{"formula": "a-HfO₂ slab with 6.7 surface OH per nm²", "case": "reaction HfCl4 → HfCl3* + Cl* at a full inhibitor layer of phenylphosphonic acid (bound by PhPO3H2 + OH* → PC6H5O3* + H* + H2O; 3.3 per nm²), less one molecule per cell,, 1.19 nm² slab cell, gas phase at 10 Pa", "xc": "transition-state theory on HSE06-D3(BJ)//r2SCAN+rVV10", "remark": "not checked against measurements; in the adsorbed product the ligand only bridges to the surface; one patch of a glass that a learned potential made; the product can fall back, so it assumes a further step that takes 1 s; with estimated vibrations", "log10 of the net rate per site in s⁻¹ at 150 °C, ignoring competing reactions": -5.3, "log10 of the net rate per site in s⁻¹ at 250 °C, ignoring competing reactions": -4.2, "log10 of the net rate per site in s⁻¹ at 350 °C, ignoring competing reactions": -4.3}
{"formula": "amorphous SiO2 with 4.1 OH per nm²", "case": "reaction O-H* + MoO2Cl2 → O-MoO2Cl* + HCl at a full inhibitor layer of phenylphosphonic acid (bound by PhPO3H2 + OH* → PC6H6O3* + H2O; 3.4 per nm²), 1.45 nm² cell, gas at 10 Pa", "xc": "transition-state theory on HSE06-D3(BJ)//r2SCAN+rVV10", "remark": "not checked against measurements; a higher saddle may lie on the way; a surface atom is drawn up, over an unknown barrier; an unconfirmed saddle; one patch of a glass that a learned potential made; the slab has a lower form; with estimated vibrations", "log10 of the net rate per site in s⁻¹ at 250 °C, ignoring competing reactions": -13.4, "log10 of the net rate per site in s⁻¹ at 400 °C, ignoring competing reactions": -10.6, "log10 of the net rate per site in s⁻¹ at 550 °C, ignoring competing reactions": -8.8}
{"formula": "clean (0001) surface of ruthenium", "case": "reaction [C5H7O2]* + HfCp2Me2 → Me* + [C5H7O2]Hf(C5H5)2Me* (HfCp2Me2 = bis(cyclopentadienyl)dimethylhafnium) at a full inhibitor layer of acetylacetone (enol) (bound by Hacac → C5H7O2* + ½ H2; 2.5 per nm²), 1.57 nm² slab cell, gas phase at 10 Pa", "xc": "transition-state theory on rev-vdW-DF2//r2SCAN+rVV10", "remark": "not checked against measurements; other bonds change too; with estimated vibrations", "log10 of the net rate per site in s⁻¹ at 150 °C, ignoring competing reactions": -3.6, "log10 of the net rate per site in s⁻¹ at 250 °C, ignoring competing reactions": -3.6, "log10 of the net rate per site in s⁻¹ at 350 °C, ignoring competing reactions": -3.6}
{"formula": "clean (110) surface of tungsten", "case": "reaction CH3S* → CH3* + S* at a full inhibitor layer of methanethiol (bound by MeSH → CH3S* + ½ H2; 8.1 per nm²), 1.48 nm² periodic slab model", "xc": "transition-state theory on optB88-vdW//r2SCAN+rVV10", "remark": "r2SCAN+rVV10 missed its lab check on layers' densities and losses; a higher saddle may lie on the way; other bonds change too; the product can fall back, so it assumes a further step that takes 1 s; the products may lie far above their lowest places; with estimated vibrations", "log10 of the net rate per site in s⁻¹ at 150 °C, ignoring competing reactions": -2.3, "log10 of the net rate per site in s⁻¹ at 250 °C, ignoring competing reactions": -1.9, "log10 of the net rate per site in s⁻¹ at 350 °C, ignoring competing reactions": -1.7, "log10 of the net rate per site in s⁻¹ at 450 °C, ignoring competing reactions": -1.5}